First-principles data

When In3AlSbP2As (No. 46) ((001)-plane biaxial strain: +2%) is calculated with HSE, the a-axis lattice constant is 8.636 Å, the b is 8.687 Å, the lattice constant c is 11.76 Å, the density ρ is 4.742 g cm⁻³, the average nearest-neighbor distance is 2.560 Å and the d_min(Al–first shell) is 2.456 Å.
When SrLa3Mg4 (No. 65) is calculated with r²SCAN, the computed energy gap is 0.00 eV.
We ran DFT-LDA on RuNiCu (No. 44) (at 2.5 GPa) and found that its near-Fermi-level density of states (DOS, window half-width ≈ 0.2 eV) is 1.414 states/eV per atom and its average band velocity magnitude at EF is 2.159 10⁵ m/s.
When Mg3Lu4Al (No. 123) ((001)-plane biaxial strain: +1.2%) is calculated with HSE, the near-Fermi-level density of states (DOS, window half-width ≈ 0.2 eV) is 0.568 states/eV per atom, the strain energy per atom is 1.461 meV/atom and the average in-plane normal stress (+ tensile, − compressive) is 0.769 GPa.
We ran DFT-LDA on Ti3PdPt2Si3 (No. 156) (remark: doubtful: the average over energy may be far from the value at the Fermi level itself, and can even change the other way) and found that its near-Fermi-level density of states (DOS, window half-width ≈ 0.2 eV) is 0.635 states/eV per atom.
When Pb4N2HBr (No. 166) is calculated with TASK, the near-Fermi-level density of states (DOS, window half-width ≈ 0.2 eV) is 0.072 states/eV per atom.
We ran SevenNet-l3i5 (machine-learned potential) on MoAu5 (P-62m) (remark: without LO-TO splitting) and found that its top zone-centre optical mode is 133 1/cm.
When AgGaTe2 (No. 156) is calculated with HSE, the computed energy gap is 0.00 eV. Experiment gives AgGaTe2 (chalcopyrite, I-42d) a band gap of 1.32 eV (300 K).
When Zn3CuS4 (P-43m) is calculated with GGA-PBEsol, the density ρ is 4.322 g cm⁻³, the average nearest-neighbor distance is 2.276 Å, the a-axis lattice constant is 5.302 Å and the ⟨dNN⟩ (S site, 4-fold coordination) is 2.296 Å.
We ran DFT-LDA on Pt3HgIn2 (No. 123) and found that its near-Fermi-level density of states (DOS, window half-width ≈ 0.2 eV) is 0.451 states/eV per atom.
We ran r²SCAN on Zr5Ni4Al (No. 83) (uniaxially strained by +1.6% along [110]) and found that its volume is 17.1 Å³ per atom.
When Ne (Fm-3m) is calculated with DFT-LDA (remark: doubtful), the hole effective mass (harmonic mean over directions) is 5.310 mₑ.
When CdAs2 (I4122) (-1.6% biaxial strain in the (100) plane) is calculated with GGA-PBEsol, the computed energy gap is 0.28 eV. Experimentally, unstrained CdAs2 (I4122) has a band gap of 1.0 eV (298 K).
We ran r²SCAN on In2AlSb2As (P3m1) and found that its E_form is -0.29 eV/atom.
We ran GGA-PBEsol on MgHg3STe3 (No. 38) and found that its bulk elastic modulus is 43 GPa.
When B4P3As (No. 156) is calculated with GGA-PBEsol, the polycrystalline transverse sound velocity is 6.504 km/s and the θD from elastic constants is 926.6 K.